We ran ωB97X-D3(BJ) on gaseous AlMe(NMe2)2 (name: bis(dimethylamido)(methyl)aluminium) and found that its Al-C distance (center to ligand) is 1.952 Å, its Al-N distance (center to ligand) is 1.782 Å, its smallest C-Al-N angle is 119 degrees, its largest C-Al-N angle is 121 degrees and its N-Al-N angle is 120 degrees.
When the pre-reaction complex of the gas-phase reaction Al(CH₃)₃ + Si(NH₂)(OSiH₃)₃ → Al(CH₃)₂(NH₂) + Si(CH₃)(OSiH₃)₃ (singlet; second reactant: a molecular model of an amino group on oxide; surface modeled: silicon oxynitride) is calculated with ωB97X-D3(BJ), the Al-C distance (bond that the reaction breaks) is 1.98 Å, the Al-C Mayer bond order (bond that the reaction breaks) is 0.99, the Si-N distance (bond that the reaction breaks) is 1.76 Å, the Si-N Mayer bond order (bond that the reaction breaks) is 1.08, the Al-N distance (bond that the reaction forms) is 2.08 Å and the Al-N Mayer bond order (bond that the reaction forms) is 0.48.
When gaseous AlMe3(NCMe)⁻ (doublet, anion of: (acetonitrile)trimethylaluminium) is calculated with ωB97X-D3(BJ), the Al-C distance (center to ligand) is 2.007 Å, the Al-N distance is 1.908 Å, the smallest C-Al-C angle is 111 degrees, the largest C-Al-C angle is 112 degrees, the smallest C-Al-N angle is 106 degrees and the largest C-Al-N angle is 109 degrees.
When the transition state for gas-phase ligand exchange between Ti(CH₃)Cl₃ and AlH₃ to give TiHCl₃ and AlH₂(CH₃) (singlet path, step 2 of 2) is calculated with ωB97X-D3(BJ), the Al-C distance (bond that the reaction forms) is 2.07 Å and the Al-C Mayer bond order (bond that the reaction forms) is 0.64.
We ran ωB97X-D3(BJ) on gaseous AlMe3 (name: trimethylaluminium (TMA)) and found that its Al-C distance (center to ligand) is 1.955 Å, its smallest C-Al-C angle is 118 degrees and its largest C-Al-C angle is 122 degrees.
When the gas-phase silylation Al(CH3)3 + Si2H6 → Al(SiH3)(CH3)2 + SiH3CH3 is calculated with ωB97X-D3(BJ), the Al-C distance (reacting bond in the first reactant) is 1.96 Å, the Al-C Mayer bond order (reacting bond in the first reactant) is 1.05, the Hirshfeld charge on the Al in the first reactant is 0.59 e, the Si-Si distance (reacting bond in the second reactant) is 2.33 Å, the Si-Si Mayer bond order (reacting bond in the second reactant) is 0.95 and the Hirshfeld charge on the Si at the reaction site in the second reactant is 0.2 e.
We ran ωB97X-D3(BJ) on the transition state (Al(CH₃)₃ + Si(OH)(CH₃)(OSiH₃)₂ → Al(OSi(CH₃)(OSiH₃)₂)(CH₃)₂ + CH₄, gas phase) (singlet path; second reactant: a molecular model of a silanol beside a methyl; surface modeled: a low-k organosilicate) and found that its Al-C distance (breaking bond) is 2.11 Å, its Al-C Mayer bond order (breaking bond) is 0.73, its H-O distance (breaking bond) is 1.14 Å, its H-O Mayer bond order (breaking bond) is 0.49, its Al-O distance (forming bond) is 1.91 Å and its Al-O Mayer bond order (forming bond) is 0.55.
We ran ωB97X-D3(BJ) on the reactant complex of the gas-phase reaction Al(CH3)3 + Si(OCH3)(OSiH3)3 → Al(CH3O)(CH3)2 + Si(CH3)(OSiH3)3 (singlet; second reactant: a molecular model of a methoxy group; surface modeled: silica) and found that its Al-C distance (bond that the reaction breaks) is 1.98 Å, its Al-C Mayer bond order (bond that the reaction breaks) is 1.01, its Si-O distance (bond that the reaction breaks) is 1.67 Å, its Si-O Mayer bond order (bond that the reaction breaks) is 0.99, its Al-O distance (bond that the reaction forms) is 2.01 Å and its Al-O Mayer bond order (bond that the reaction forms) is 0.38.